Task: estimate the r2SCAN+rVV10 result for NbBr4 (niobium(IV) bromide) (space group No. 12).
Answer: highest principal lattice thermal conductivity (LTC) at 300 K from an r2SCAN phonon BTE calculation 4.39 W/m-K

Q: What does r²SCAN give for TiTa2Nb2 (space group No. 166)?
A: The average volume per atom is 17.8 A^3/atom.

Q: What does r2SCAN's bands fitted to HSE06's (with spin-orbit coupling) give for BiIn3S6 (space group No. 11)?
A: The bandgap of the input band structure (HSE06 with SOC) is 2.30 eV.

Task: estimate the r2SCAN+rVV10 result for InSiTe3 (space group No. 162).
Answer: modulus of elasticity in shear 16 GPa and elastic modulus (E) 40 GPa

Task: estimate the r2SCAN+rVV10 result for the (112) facet of NdZnBi2 (space group No. 129).
Answer: surface energy γ 0.55 J/m^2

Q: What does r2SCAN's bands fitted to HSE06's (with spin-orbit coupling) give for AlS (aluminium monosulfide) (space group No. 160)?
A: The bandgap of the input band structure (HSE06 with SOC) is 2.38 eV.

Task: estimate the r2SCAN+rVV10 result for LaCuOTe (lanthanum copper oxytelluride) (space group No. 129).
Answer: calculated density 7.13 g/cc, energy above the lowest-energy combination of other phases 6 meV per atom and cohesive energy 5.52 eV atom⁻¹

Task: estimate the r2SCAN+rVV10 result for CuHg2InSe4 (space group No. 8).
Answer: bulk modulus K 54 GPa